The calcium–lanthanum complex (Ca_Al–La_Al) in corundum (alumina) (charge 0, spin 1/2, about C1 symmetry, nucleus: Ca with 6 O at 2.03 to 2.47 Å, part of the defect, 2.47 Å from the atom with the most spin) was studied in PBEsol on HSE06 geometries (remark: the isotropic part lacks core polarization), where its isotropic ⁴³Ca hyperfine coupling a equals 2.46 MHz and its anisotropic ⁴³Ca hyperfine constant b (A∥ = a + 2b) equals -0.43 MHz.